{"compound": "1T-ZrSe2 (monolayer, free-standing), defect: N adatom", "method": "r2SCAN+rVV10", "remark": "the same atoms are lower as another defect; such values missed their lab check", "(+/0) CTL above the VBM [eV]": 0.22, "(+/0) CTL below the CBM [eV]": 0.62, "charge-state transition energy E(+1/0) on the absolute vacuum scale [eV]": -5.77}
{"compound": "Au2Ca", "space_group": "Imma", "system": "single-crystalline, (111) top surface, in-plane current with I ⟂ [1-10], specularity parameter p = 0 at all surfaces", "method": "r2SCAN + a Boltzmann size-effect model", "remark": "not checked against measurements; its bulk resistivity comes from a calculation that missed its lab check", "electrical resistivity at T = 295 K for a square cross-section interconnect line with 5 nm width [micro-ohm cm]": 40.5, "electrical resistivity at T = 295 K for a square cross-section interconnect line with 10 nm width [micro-ohm cm]": 26.4, "electrical resistivity at T = 295 K for a square cross-section interconnect line with 20 nm width [micro-ohm cm]": 19.1}
{"compound": "amorphous phase of In-Ga-Zn-O with 5:1:6 cation stoichiometry", "system": "O atom (neighbours Ga at 1.87 Å (which has 3 O), Zn at 1.92 Å (4 O), Zn at 2.04 Å (5 O), In at 2.43 Å (6 O); 2.78 Å from the defect) at an O vacancy holding one H (charge 0; as H on metal; the missing O was bonded to 1 In, 1 Ga and 1 Zn; nearest metals Zn at 1.7 Å, Ga at 1.8 Å, In at 2.3 Å, Zn at 3.4 Å and Zn at 3.5 Å)", "method": "LAK on r2SCAN geometries", "remark": "a learned potential made the glass; it may ionize in a larger cell; this form is never the stable one in HSE06", "s-projected atomic spin population (PAW sphere) [electrons]": 0.004, "p spin population ρp inside the atom's PAW sphere [electrons]": 0.058}
{"compound": "ferroelectric Pca2_1 ZrO2(001) film sandwiched between Mo(110) electrodes under short-circuit conditions", "system": "8 cation planes thick, bcc Mo strained to fit the film, abrupt single-domain model, polarization counted from cubic fluorite, with 1/2 O removed and 1/2 F added for each outermost cation at its top interface", "method": "r2SCAN+rVV10", "remark": "not checked against measurements; such voltages were far off in lab checks, mostly with the wrong sign", "built-in potential at zero displacement field (top minus bottom electron barrier) [V]": 0.06}
{"compound": "amorphous In-Ga mixed oxide with a molar In-to-Ga ratio of 2:1", "system": "In atom (bonded to 6 O at 2.15 to 2.20 Å), quenched, defect-free, sample ID 6", "method": "LAK on r2SCAN geometries", "remark": "such values missed their lab check, which had only other elements; a learned potential made the glass; the sign means little, as η is near 1", "¹¹⁵In NQCC (C_Q) [MHz]": -64}
{"compound": "copper dialuminide", "space_group": "I4/mcm", "system": "freestanding 1.12 nm (101) film, 18-atomic-layer slab, Al-terminated on both sides, unrelaxed spacing of 0.34 Å to the subsurface Cu layer, ordered Cl adlayer of 4.3 atoms/nm² on the top surface", "method": "RPBE on rescaled r2SCAN geometries", "remark": "this method missed its lab check on elements' work functions", "mean work function φ (upper and lower surfaces) [eV]": 4.62}
{"compound": "elemental tantalum", "space_group": "Im-3m", "system": "Li at a substitutional site", "method": "r2SCAN", "remark": "not checked against measurements", "E_sol(Li) vs. bulk Li [eV]": 1.69}
{"compound": "θ-aluminium oxide", "space_group": "C2/m", "system": "V_{O}-mediated Cl_{O} diffusion, path: the lowest for long-range travel along one line, charge +1", "method": "DD-r2SCAN", "remark": "a rival form or path lies close; not checked against measurements", "lowest principal value of the migration dipole tensor, P_saddle − ⟨P_ground⟩ with the ground state averaged over its orientations (positive when it dilates the lattice) [eV]": -10.5, "middle eigenvalue of ΔP = P_saddle − ⟨P_ground state⟩, with ⟨ ⟩ the average over orientations (positive for lattice expansion) [eV]": 8.1, "ΔP_max, largest principal elastic dipole of the transition state after subtracting the orientation-averaged ground-state dipole (positive for dilatation of the crystal) [eV]": 13.2}
{"compound": "the aqueous cleavage of the Si-Ge bond of Si(GeH3)(OH)2-GeH3 (a cluster model of SiGe) by F⁻", "system": "2 further explicit waters, etchant at 1 mol/L, associative path", "method": "ωB97M-V/C-PCM//B3LYP-D4", "remark": "this method missed its lab check; the change with temperature is unreliable; ωB97M-V's barriers for Ge and SiGe are far above those from measured etch rates", "log10 k (Eyring, per bond, k in s⁻¹, 80 °C, 1 M etchant)": 9.3}
{"compound": "amorphous Ga-Zn mixed oxide with a molar Ga-to-Zn ratio of 1:2", "system": "O atom (bonded to 2 Ga and 2 Zn; 3.79 Å from the defect) at an O vacancy holding one H (charge +1; as H on metal; the missing O was bonded to 4 Zn; nearest metals Zn at 1.7 Å, Zn at 2.0 Å, Zn at 2.2 Å, Zn at 2.7 Å and Zn at 3.2 Å)", "method": "r2SCAN", "remark": "such values missed their lab check; a learned potential made the glass", "¹⁷O C_Q [MHz]": -3.37, "EFG asymmetry parameter η": 0.88}
{"compound": "Ta/Mo(211) (single adatom)", "method": "transition-state theory on r2SCAN+rVV10", "remark": "this method missed its lab check on barriers; the slab's magnetism may be an artefact", "single-path hopping rate in the most favourable direction at 25 °C [s⁻¹]": 2500, "single-path hopping rate in the most favourable direction at 100 °C [s⁻¹]": 150000, "single-path hopping rate in the most favourable direction at 250 °C [s⁻¹]": 1.7e+07, "single-path hopping rate in the most favourable direction at 400 °C [s⁻¹]": 2.2e+08}
{"compound": "bixbyite In2O3", "space_group": "Ia-3", "system": "Mg on In's site next to N on O's site, charge +2, spin 1, on the In site with 6 O at a mean 2.19 Å, about C1 symmetry, nucleus: In with 5 O at 2.07 to 2.19 Å, 3.07 Å from the atom with the most spin", "method": "PBEsol on HSE06 geometries", "e²Qq/h of ¹¹⁵In [MHz]": -114, "site spin magnetisation (Voronoi-cell integration) [electrons]": 0.002}
{"compound": "C", "space_group": "Fd-3m", "system": "Co on C's site at the 90° Shockley partial, Burgers vector 1/6⟨112⟩, line along ⟨110⟩, glide plane (111), core structure: glide set, with the double-period reconstruction, one defect per 10.1 Å of line", "method": "r2SCAN", "nearest-neighbour distance of Co in the bulk, charge state 0 [Å]": 1.73, "Löwdin atomic charge on Co in the bulk (q = 0) [e]": 0.88, "m_Hirshfeld(Co) in the bulk, q = 0 [Bohr magnetons]": 0.50, "relaxation volume Ω_rel in the bulk for charge state 0 [Å³]": 7.9}
{"compound": "silicon dangling bond with three oxygen back bonds near the interface between SiO2 and Si(001) (model 2)", "system": "2.6 Å into the amorphous SiO2 from interface 1, total charge 0, reaction: Si• + NH3 → Si-NH2 + H", "method": "HSE06", "remark": "one path at one site in one model; the bonds that change differ from those named; the released atom ends up bonded, not free; only one step of a longer route, starting from an intermediate; not checked against measurements", "Ea,rev [eV]": 0.91}
{"compound": "amorphous Ta2O5 with 4.7 OH per nm²", "system": "etch step *Ta + *OH + HF(g) + NH3(g) → *Ta-F + H2O(g) + NH3(g) (HF turning OH into H2O, with NH3 as the proton's relay), at a site with one Ta that starts bonded to O at 1.88, O at 1.89, O at 1.90, O at 1.91 and O at 2.05 Å, 1.27 nm² cell", "method": "r2SCAN+rVV10", "remark": "one patch of a glass that a learned potential made; the surface is metastable, as it has a lower form", "zero-point correction ΔE_ZPE to the adsorption energy of the co-adsorbed reactant pair [eV]": 0.19, "ΔZPE of reaction (isolated reactants to isolated products) [eV]": 0.04}
{"compound": "NH2NH(ad) on a Rh(211) slab preloaded with 1.7 acac ligands per nm²", "system": "1.78 nm² cell, acac: acetylacetonate", "method": "RPBE//rev-vdW-DF2", "remark": "the same calculation in rev-vdW-DF2 missed its lab check on clean surfaces", "formation energy referenced to gas-phase NH3 and H2 [eV]": 1.57}